DFT results

PW91 predicts that Ge2SiC [Pmm2] has an average DOS within approximately ±0.4 eV of the Fermi level of 0.140 states/eV per atom.
DFT (PBEsol) predicts that Ti2TaRu3 [Cmmm] (+1.5% shear strain between [001] and [100]) (remark: doubtful) has an average DOS within approximately ±0.4 eV of the Fermi level of 0.578 states/eV per atom.
DFT (PBE) gives NiFeB [Amm2] (uniaxial [001] strain of +1.5%, laterally clamped) an average DOS within approximately ±0.4 eV of the Fermi level of 0.816 states/eV per atom, a spin polarisation of the electronic states near the Fermi level of -32.97 %, a largest single-site spin moment (m_max) of 1.944 μ_B, an elastic strain energy of 2.475 meV atom⁻¹ and a uniaxial stress (+ tensile, − compressive) of 5.603 GPa.
DFT (PBE) gives Sn2Sr [P4_332] an average DOS within approximately ±0.4 eV of the Fermi level of 0.268 states/eV per atom.
DFT-LDA predicts that Ga3B3N5P [P3m1] (remark: doubtful) has an average DOS within approximately ±0.4 eV of the Fermi level of 0.122 states/eV per atom.
DFT (PBEsol) gives In2AlN2As [Pm] an average DOS within approximately ±0.4 eV of the Fermi level of 0.118 states/eV per atom.
WC predicts that Mo3Nb2HfN6 [P3m1] has an average DOS within approximately ±0.4 eV of the Fermi level of 0.391 states/eV per atom.
LAK gives W3C (tritungsten carbide) [Pnma] an average DOS within approximately ±0.4 eV of the Fermi level of 0.371 states/eV per atom.